We ran DFT (PBEsol) on Rb2HfCl6 in R-3 and found that its mean high-frequency relative permittivity is 2.991, its static refractive index n(0) averaged over directions is 1.730, its birefringence (ne − no) is 0.000 and its lowest zone-centre optic mode frequency (negative when imaginary) is 13.29 cm-1. We ran r2SCAN+D3(BJ) on KHI₂ in P6₃/mmc, no. 194 and found that its mean high-frequency relative permittivity is 2.721, its static refractive index n(0) averaged over directions is 1.649 and its birefringence (ne − no) is 0.386.